Calculated properties

* NaLiMn2O4 [P2/m]: GGA-PBE average Mn-site bond length (6 nearest neighbors) 2.116 Å